According to r2SCAN, Ti3NiZn2 (P4mm) has a ⟨q_Bader⟩(Ti) of 0.92 e, a ⟨q_Bader⟩(Ni) of -0.92 e and a ⟨q_Bader⟩(Zn) of -0.82 e.
At the r2SCAN level, Zr3Nb (#63) shows a ⟨q_Bader⟩(Zr) of 0.49 e and a ⟨q_Bader⟩(Nb) of -1.48 e.